Computed values

With r2SCAN+rVV10, we obtain for the GeSb₂Te₄(0001)/AlP(110) interface a work of separation W_sep of 0.34 J/m^2, a minimum interfacial distance of 2.90 Å and an interface dipole of -0.55 eV.
Calculations on Si₀.₇₅Ge₀.₂₅ on (001) Si with Be substitution for either Ge or Si at the interface (sheet concentration of 0.84×10¹⁴ atoms/cm²) with r²SCAN (remark: the alloy is an ordered stand-in) yield a dopant segregation energy (interface minus Si bulk) of -0.29 eV and an interface segregation energy with respect to a bulk-like site in Si₀.₇₅Ge₀.₂₅ of 0.06 eV.
With r2SCAN with HSE06 band edges, we obtain for a film of crystalline TaWC₂ on amorphous HfO₂, with 7 O/nm² at the interface (remark: a learned potential made the glass; doubtful) a p-SBH of 3.479 eV.
With r2SCAN+rVV10, we obtain for FeSi-type CoSi(001) covered by Cu(111) a work of separation W_sep of 3.35 J/m^2, an adhesion energy Wad (capped at twice the metal's surface energy) of 3.35 J/m^2, a Young's contact angle of 36 deg and an interfacial separation of 1.86 Å.
With r2SCAN+rVV10, we obtain for Cu(001) on CaMoO4(001) (scheelite structure) an interfacial separation of 1.95 Å.
With r2SCAN with HSE06 band edges, we obtain for CrB on Ge(001) (remark: this method failed its lab check) an n-SBH of 0.56 eV and a p-SBH of 0.09 eV.
With r²SCAN, we obtain for crystalline Ru3Ta on amorphous HfSiO4 with 2 O/nm² between them (remark: a learned potential made the glass) a metal work function after separation from the dielectric of 4.844 eV and a work per unit area to separate the interface without relaxation of 1.738 J/m^2.
With r²SCAN, we obtain for P substituting for Si at the C49-TiSi₂(010)/Si(001) interface (sheet concentration of 0.84×10¹⁴ atoms/cm²) (remark: an idealized interface; this method failed its lab check) a change in n-type Schottky barrier height (doped − undoped) of 0.05 eV.
Calculations on the tetragonal YSi₂(001)/ScNiBi(100) interface with r2SCAN+rVV10 yield a minimum interfacial distance of 2.22 Å and an interface dipole of 0.79 eV.
With r2SCAN with HSE06 band edges, we obtain for a film of crystalline Nb₃Rh on amorphous ZrO₂, with 2 O/nm² at the interface (remark: a learned potential made the glass; doubtful) a p-SBH of 3.903 eV.
Calculations on the Si₃Ge(112) [diamond structure (110)]/LiZnP(110) interface with r2SCAN+rVV10 with HSE06 band edges yield a valence band lineup (Si₃Ge measured from LiZnP) of 0.27 eV and a conduction band lineup (Si₃Ge measured from LiZnP) of -0.76 eV.
Calculations on the ErAs–Cd₂SeTe(001) interface with r2SCAN with HSE06 band edges (remark: this method failed a lab check: a barrier's change between two contacts on one III–V crystal; this method failed a lab check: a barrier's change between two nitrides or other such compounds on Si or Ge; 4f levels left out) yield an n-SBH of 0.21 eV and a p-SBH of 0.89 eV.
Calculations on Co₂MnAl(100)/InGaN₂(100) [wurtzite (11-20)] with r2SCAN+rVV10 with HSE06 band edges (remark: this method failed a lab check: a barrier's change between two metals on one substrate) yield an n-SBH of -0.11 eV and a p-SBH of 1.70 eV.
With r2SCAN+rVV10 with HSE06 band edges, we obtain for Cu₂GeTe₃(010)/MgSiAs₂(100) (remark: this method failed a lab check: a barrier's change between two metals on one substrate) an n-SBH of 1.15 eV and a p-SBH of 0.61 eV.
Calculations on largely disordered LuTi on amorphous Al2O3 with 7 O/nm² between them with r²SCAN (remark: a learned potential made the glass) yield a metal work function after separation from the dielectric of 3.282 eV.
Calculations on N in place of Si at the interface of SiO2 on Si(001), rough model (0.84×10¹⁴ per cm²) with r²SCAN (remark: another sort of site lies lower; the reference site may not be converged; an idealized interface; this method failed its lab check) yield a dopant segregation energy (interface minus Si bulk) of -1.61 eV.
With r2SCAN+rVV10, we obtain for the NdZn(110)/Ti₂Se(100) interface a work of separation W_sep of 2.20 J/m^2, a minimum interfacial distance of 2.60 Å and a contact potential difference Φ(NdZn) − Φ(Ti₂Se) of -0.46 eV.
With HSE06, we obtain for the CuAlTe₂(001)/CdSnAs₂(100) interface, lattice match 2 (remark: not checked against measurements) a valence band lineup (CuAlTe₂ measured from CdSnAs₂) of 0.34 eV and a conduction band lineup (CuAlTe₂ measured from CdSnAs₂) of 2.26 eV.
With r2SCAN+rVV10 with HSE06 band edges, we obtain for the rhombohedral CuAlO₂(01-12)/Ba₂ZnN₂(001) interface a valence band lineup (CuAlO₂ measured from Ba₂ZnN₂) of -1.12 eV and a conduction band lineup (CuAlO₂ measured from Ba₂ZnN₂) of 1.20 eV.
With HSE06 with spin–orbit coupling, we obtain for GaAsSb (Sb content 62.5%)/Al₀.₁₈₇₅Ga₀.₈₁₂₅As₀.₈₁₂₅Sb₀.₁₈₇₅ grown on InP(001) a conduction band lineup (Al₀.₁₈₇₅Ga₀.₈₁₂₅As₀.₈₁₂₅Sb₀.₁₈₇₅ measured from GaAs₀.₃₇₅Sb₀.₆₂₅) of -0.128 eV, a valence band lineup (GaAs₀.₃₇₅Sb₀.₆₂₅ measured from Al₀.₁₈₇₅Ga₀.₈₁₂₅As₀.₈₁₂₅Sb₀.₁₈₇₅) of 0.344 eV, a calculated bandgap of GaAs₀.₃₇₅Sb₀.₆₂₅ of 0.648 eV and a calculated bandgap of Al₀.₁₈₇₅Ga₀.₈₁₂₅As₀.₈₁₂₅Sb₀.₁₈₇₅ of 0.864 eV.
Calculations on a film of crystalline NbAlC₂ on amorphous HfSiO₄, with 7 O/nm² at the interface with r²SCAN (remark: a learned potential made the glass; this method failed its lab check) yield a WF_eff of 4.265 eV.
With r²SCAN, we obtain for Hf2Si on Si(111), with segregated Ge an energy per unit interface area of 0.99 J/m^2.
Calculations on a film of crystalline MoAlC₂ on amorphous HfO₂ with r²SCAN (remark: a learned potential made the glass) yield a metal work function after separation from the dielectric of 4.507 eV and a work per unit area to separate the interface without relaxation of 2.937 J/m^2.
With r2SCAN+rVV10, we obtain for the W₂B(211)/NdS₂(100) interface (remark: this method failed a lab check: work of separation) a work of separation W_sep of 1.97 J/m^2.
Calculations on Sc3Si5 on Si(001), with segregated Ge with r²SCAN yield an energy per unit interface area of 0.86 J/m^2.
With r2SCAN+rVV10 with HSE06 band edges, we obtain for Ni(111) on TeO2(101) (paratellurite structure) an n-SBH of 1.64 eV.
With HSE06 with spin–orbit coupling, we obtain for GaSb/Al0.6875Ga0.3125Sb on InAs(001) a conduction band lineup (Al₀.₆₈₇₅Ga₀.₃₁₂₅Sb measured from GaSb) of 0.386 eV, a valence band lineup (GaSb measured from Al₀.₆₈₇₅Ga₀.₃₁₂₅Sb) of 0.302 eV, a calculated bandgap of GaSb of 0.610 eV and a calculated bandgap of Al₀.₆₈₇₅Ga₀.₃₁₂₅Sb of 1.298 eV.
With r2SCAN with hybrid band edges, we obtain for amorphous Al₀.₆Zr₀.₄O₁.₄₆N₀.₁₆ deposited on GaN (remark: a learned potential made the glass; this method failed a lab check: barrier for electrons) a conduction band lineup (Al₀.₆Zr₀.₄O₁.₄₆N₀.₁₆ measured from GaN) of 1.922 eV.
Calculations on 1L-PtSeS/1L-GaSe with r2SCAN+rVV10 with HSE06 band edges yield a conduction band lineup (PtSeS measured from GaSe) of -1.177 eV.
With r2SCAN with HSE06 band edges, we obtain for a film of crystalline TiAlN₂ on amorphous Al₂O₃, with 7 O/nm² at the interface (remark: a learned potential made the glass; doubtful) a p-SBH of 1.922 eV.
Calculations on the CdP₂(010)/Si₂N₂O(110) interface with r2SCAN+rVV10 with HSE06 band edges yield a valence band lineup (CdP₂ measured from Si₂N₂O) of 1.23 eV and a conduction band lineup (CdP₂ measured from Si₂N₂O) of -3.31 eV.
With r2SCAN with HSE06 band edges, we obtain for the WRh₃–ZnO(0001) interface (remark: this method failed its lab check) an n-SBH of 0.90 eV and a p-SBH of 1.60 eV.